First-principles data

[r2SCAN] LiLuS2 in R-3m: total magnetic moment per atom = 0.0 μB per atom
[r2SCAN] fcc scandium(III) hydride: total magnetic moment per atom = 0.0 μB per atom
[PBEsol] TlSe in Fm-3m: total magnetic moment per atom = 0.0 μB per atom
[r2SCAN+rVV10] LaAgCdAs2 in P3m1: total magnetic moment per atom = 0.0 μB per atom
[r2SCAN+rVV10] O7 Se3 Zn2 in Cm, no. 8: total magnetic moment per atom = 0.0 μB per atom
[r2SCAN] Al3 Co1 Ge2 Ru2 in P-1, no. 2: total magnetic moment per atom = 0.0 μB per atom
[r2SCAN+rVV10] Cd2 Lu1 in P6/mmm, no. 191: total magnetic moment per atom = 0.0 μB per atom
[r2SCAN] B1 Li1 S4 Zn2 in Pmn21, no. 31: total magnetic moment per atom = 0.0 μB per atom
[PBEsol] Cu3 Pd4 Zn1 in Im-3m, no. 229: total magnetic moment per atom = 0.0 μB per atom
[r2SCAN] F3 Li4 O2 in R-3m, no. 166 (remark: the magnetic order is undecided): total magnetic moment per atom = 0.1 μB per atom
[r2SCAN] antiperovskite Fe3PdN: total magnetic moment per atom = 1.8 μB per atom
[r2SCAN] F6 Gd3 N1 in Imm2, no. 44 (remark: the magnetic order is undecided): total magnetic moment per atom = 0.7 μB per atom
[r2SCAN+rVV10] Cu2 Hg4 K1 in P4/mmm, no. 123: total magnetic moment per atom = 0.0 μB per atom
[r2SCAN+rVV10] rock-salt caesium hydride: total magnetic moment per atom = 0.0 μB per atom
[r2SCAN+rVV10] Cs2 Pb1 Se2 in Ibam, no. 72: total magnetic moment per atom = 0.0 μB per atom
[r2SCAN] magnesium nitride chloride in R-3m, no. 166: total magnetic moment per atom = 0.0 μB per atom
[r2SCAN+rVV10] Ba1 Cu2 Li3 Si2 in R-3m, no. 166: total magnetic moment per atom = 0.0 μB per atom
[r2SCAN] SrMg2Pd2 in I4/mmm: total magnetic moment per atom = 0.0 μB per atom
[r2SCAN] C1 Nb2 Zn1 in P63/mmc, no. 194: total magnetic moment per atom = 0.0 μB per atom
[r2SCAN] Ga1 Ge1 Sn8 in I-4, no. 82: total magnetic moment per atom = 0.0 μB per atom
[r2SCANh] Bi2 Li4 Sr1 in P63/mmc, no. 194: total magnetic moment per atom = 0.0 μB per atom
[r2SCAN] Be1 O3 Zr1 in R-3c, no. 167: total magnetic moment per atom = 0.0 μB per atom
[r2SCAN+rVV10] ordered CsBr2.25Cl0.75 in Pmn21, no. 31: total magnetic moment per atom = 0.0 μB per atom
[r2SCAN] Ca2 H4 Pb1 Y1 in P4/mmm, no. 123: total magnetic moment per atom = 0.0 μB per atom
[r2SCAN] F3 Li1 Ra1 in Pm-3m, no. 221: total magnetic moment per atom = 0.0 μB per atom
[r2SCAN] Na1 O9 Os3 in P-3m1, no. 164: total magnetic moment per atom = 0.0 μB per atom
[r2SCAN] lithium rhenate(VII) in P-421m, no. 113: total magnetic moment per atom = 0.0 μB per atom
[r2SCAN] Ga4 K2 Na6 Ni3 in P-3m1, no. 164: total magnetic moment per atom = 0.0 μB per atom
[PBEsol] Sc2WO6 in P212121: total magnetic moment per atom = 0.0 μB per atom
[r2SCAN] As1 P1 in R3m, no. 160: total magnetic moment per atom = 0.0 μB per atom
[r2SCAN] Sr4SnO6 in R-3c: total magnetic moment per atom = 0.0 μB per atom
[r2SCAN] B2 O6 Pb1 Sr1 in R-3, no. 148: total magnetic moment per atom = 0.0 μB per atom